First-principles data

Within r2SCAN meta-GGA, La2MgSn8 (P4/mmm) is found to have an EFG tensor eigenvalue Vzz for La of 2.51 ×10²¹ V/m², an asymmetry parameter of the electric field gradient at La of 0.00, a magnitude of CQ(La) of 12.5 MHz, a highest-frequency La NQR line of 2.68 MHz, an EFG tensor eigenvalue Vzz for Mg of 0.16 ×10²¹ V/m² and an asymmetry parameter of the electric field gradient at Mg of 0.00.
Within r2SCAN meta-GGA, Y2Ir3Ge5 (Ibam) is found to have an EFG tensor eigenvalue Vzz for Y of -2.73 ×10²¹ V/m² and an asymmetry parameter of the electric field gradient at Y of 0.96.
intermetallic BaAgAuIn (R3m) was studied in r2SCAN meta-GGA, where its EFG tensor eigenvalue Vzz for In equals 11.3 ×10²¹ V/m², its asymmetry parameter of the electric field gradient at In equals 0.00, its magnitude of CQ(In) equals 210 MHz and its highest-frequency In NQR line equals 35.0 MHz.
Within r2SCAN meta-GGA, the magnesium zirconium phosphide MgZr₅P₆ (C2/m) is found to have an EFG tensor eigenvalue Vzz for Mg of -0.06 ×10²¹ V/m², an asymmetry parameter of the electric field gradient at Mg of 0.09, a magnitude of CQ(Mg) of 0.268 MHz and a highest-frequency Mg NQR line of 0.080 MHz.
germanium triphosphide (Pmm2) was studied in r2SCAN meta-GGA, where its EFG tensor eigenvalue Vzz for Ge equals 5.31 ×10²¹ V/m², its asymmetry parameter of the electric field gradient at Ge equals 0.19, its magnitude of CQ(Ge) equals 25.2 MHz and its highest-frequency Ge NQR line equals 4.18 MHz.
Within r²SCAN+rVV10, K3RaI4 (P63/mmc) is found to have an EFG tensor eigenvalue Vzz for Ra of 4.57 ×10²¹ V/m² and an asymmetry parameter of the electric field gradient at Ra of 0.00.
the hafnium iron boride HfFe₄B₂ (P4₂/mnm) was studied in r2SCAN meta-GGA, where its EFG tensor eigenvalue Vzz for Hf equals -13.7 ×10²¹ V/m², its asymmetry parameter of the electric field gradient at Hf equals 0.57, its magnitude of CQ(Hf) equals 1117 MHz, its highest-frequency Hf NQR line equals 231 MHz, its EFG tensor eigenvalue Vzz for Fe equals -4.01 ×10²¹ V/m² and its asymmetry parameter of the electric field gradient at Fe equals 0.54.
Within r2SCAN meta-GGA, AuO (I41/a) is found to have an EFG tensor eigenvalue Vzz for O of -14.2 ×10²¹ V/m², an asymmetry parameter of the electric field gradient at O of 0.33, a magnitude of CQ(O) of 8.81 MHz and a highest-frequency O NQR line of 2.59 MHz.
Within r²SCAN+rVV10, the indium protactinium selenide InPa₂Se₆ (C2/m) is found to have an EFG tensor eigenvalue Vzz for In of -14.6 ×10²¹ V/m², an asymmetry parameter of the electric field gradient at In of 0.05, a magnitude of CQ(In) of 272 MHz and a highest-frequency In NQR line of 45.4 MHz.
Within r2SCAN meta-GGA, the lanthanum nickel rhodium phosphide La₂Ni₃RhP₄ (P4̄m2) is found to have an EFG tensor eigenvalue Vzz for La of 1.32 ×10²¹ V/m², an asymmetry parameter of the electric field gradient at La of 0.57, a magnitude of CQ(La) of 6.58 MHz, a highest-frequency La NQR line of 1.36 MHz, an EFG tensor eigenvalue Vzz for Rh of -4.70 ×10²¹ V/m² and an asymmetry parameter of the electric field gradient at Rh of 0.00.
Within r2SCAN meta-GGA, Ba2Ag2Al3 (C2/m) is found to have an EFG tensor eigenvalue Vzz for Ba of -7.15 ×10²¹ V/m², an asymmetry parameter of the electric field gradient at Ba of 0.21, a magnitude of CQ(Ba) of 40.8 MHz, a highest-frequency Ba NQR line of 20.5 MHz, an EFG tensor eigenvalue Vzz for Ag of 12.5 ×10²¹ V/m² and an asymmetry parameter of the electric field gradient at Ag of 0.68.
intermetallic NbW₅ (Cmmm) was studied in r2SCAN meta-GGA, where its EFG tensor eigenvalue Vzz for Nb equals 0.38 ×10²¹ V/m², its asymmetry parameter of the electric field gradient at Nb equals 0.15, its magnitude of CQ(Nb) equals 2.97 MHz and its highest-frequency Nb NQR line equals 0.495 MHz.